{"compound": "KN3", "space_group": "P4/mmm", "experiment": "KN3 (I4/mcm): formation enthalpy -0.33 kcal/mol", "method": "DFT-r2SCAN", "ΔH_f [eV/atom]": -0.2}
{"compound": "ordered GaSb0.2P0.8", "space_group": "Cm", "method": "DFT-HSE06", "ΔH_f [eV/atom]": -0.4}
{"compound": "NiYbNaH4", "space_group": "I4mm", "method": "DFT-r2SCAN", "ΔH_f [eV/atom]": -0.4}
{"compound": "Ru2WB5", "space_group": "P-6m2", "method": "B3LYP", "ΔH_f [eV/atom]": -0.3}
{"compound": "LaBO3", "space_group": "R3m", "method": "DFT-r2SCAN", "ΔH_f [eV/atom]": -3.3}
{"compound": "Li3HS", "space_group": "Pm-3m", "method": "DFT-r2SCAN", "ΔH_f [eV/atom]": -1.0}
{"compound": "Tl5S2I", "space_group": "I4/mcm", "method": "r²SCAN+rVV10", "ΔH_f [eV/atom]": -0.5}
{"compound": "RuZrB3", "space_group": "Cmcm", "method": "DFT-PBEsol", "ΔH_f [eV/atom]": -0.7}
{"compound": "BaLi2GeS4", "space_group": "I-42m", "method": "r²SCAN+rVV10", "ΔH_f [eV/atom]": -1.5}
{"compound": "Pb2GeCl6", "space_group": "P21/c", "method": "r²SCAN+rVV10", "ΔH_f [eV/atom]": -1.3}
{"compound": "In3PO4", "space_group": "P1", "method": "DFT-r2SCAN", "ΔH_f [eV/atom]": -1.6}
{"compound": "ScGeTe3", "space_group": "R-3", "method": "r²SCAN+D4", "ΔH_f [eV/atom]": -0.8}